| Compound | Space group | System | Theory | Remark | Result |
|---|---|---|---|---|---|
| La8Ru2Bi7 | R-3m, #166 | - | r²SCAN | - | cell volume per atom 34.3 Å^3/atom |
| ordered Na1.5Li1.5Sb | P-4m2, #115 | - | HSE06 | - | computed smallest valence-to-conduction band separation at the same k-point 1.29 eV |
| BiCuCl2F2 | C2/c, #15 | (101) slab | r²SCAN | perhaps lowered by a distortion | γ_surf 0.13 J/m^2 |
| W2Ni3Si | R-3m, #166 | - | r²SCAN | - | ρ 13.18 g/cm³; formation energy with respect to competing phases -19 meV atom⁻¹; energy of cohesion 6.07 eV per atom; electronic DOS g(E_F) 0.56 per eV per atom |
| NaLa(CN2)2 | I422, #97 | - | r²SCAN | - | net spin moment 0.00 μB per atom |
| Sc4SeS5 | C2/m | (100) surface | r²SCAN | - | γ_surf 0.53 J/m^2 |
| La3GeTe2 | Fddd, #70 | (010) slab | r²SCAN | on (010), next to Ge and La | activation barrier E_a for H2(ads) dissociation calculated with the r2SCAN functional 0.42 eV; r²SCAN barrier height E_b for dissociative chemisorption of gaseous H2 0.27 eV; r²SCAN co-adsorption energy of adjacent H2 fragments 0.07 eV; TS energy for H2 bond scission calculated with the r2SCAN meta-GGA 0.27 eV |
| BaSr3Ni4 | P3m1 | - | r²SCAN | the magnetic order is undecided | net spin moment 0.00 μB per atom |